Simulation summary

| Compound | Space group | Case | Method | Result |
|---|---|---|---|---|
| triclinic Al2TaNbN4O2 | P1, triclinic | carbon substituting for nitrogen (C_{N}) (site 2 of 4), with 25% carbon | HSE06@PBE | computed gap between the highest occupied and lowest unoccupied levels 2.145 eV; net spin magnetisation per cell 1 μB; largest local magnetic moment (spin contribution) 0.210 μB |
| rhombohedral Ge3Si | R-3m, rhombohedral | - | GFN1-xTB (tight binding) | computed gap between the highest occupied and lowest unoccupied levels 0.104 eV |
| monoclinic CdHg5S6 | Pm, monoclinic | aluminum substituting for mercury (Al_{Hg}) (site 3 of 5), with 20% aluminum | DFT-PBE | computed gap between the highest occupied and lowest unoccupied levels 0.000 eV |
| tetragonal Ba3Sr3Pb2O2 | P-4m2, tetragonal | calcium substituting for strontium (Ca_{Sr}) (12-fold site), with 16.7% calcium | DFT-PBE | computed gap between the highest occupied and lowest unoccupied levels 0.000 eV |
| tetragonal BiCuSeO | P4/nmm, tetragonal | phosphorus substituting for oxygen (P_{O}), 1 in every 8 substituted | DFT (LDA) | computed gap between the highest occupied and lowest unoccupied levels 0.000 eV |
| tetragonal ThOSe (thorium oxyselenide) | P4/nmm, tetragonal | neutral missing oxygen atom (v_{O}), 24-atom simulation cell | PBE0 | computed gap between the highest occupied and lowest unoccupied levels 1.697 eV |
| tetragonal SnSi4C5 | I-4, tetragonal | neutral missing silicon atom (v_{Si}), 30-atom simulation cell | DFT-HSE06 | computed gap between the highest occupied and lowest unoccupied levels 1.143 eV; net spin magnetisation per cell 2 μB; largest local magnetic moment (spin contribution) 0.399 μB |
| monoclinic InGa2AsSb2 | Cm, monoclinic | neutral gallium antisite on the indium site (Ga_{In}) (site 1 of 2), 36-atom simulation cell | PBE+D3 | computed gap between the highest occupied and lowest unoccupied levels 0.000 eV |